Computed values

With r2SCAN, we obtain for Al2AsSbO8 (space group P222) a calculated minimum vertical band gap of 3.096 eV.